Simulation summary

NiCoH2 (space group P4/mmm, #123) by PET-OMat-S (machine-learned potential) -> energy of mixing from NiH and CoH in the Fm-3m structure 34.35 meV/atom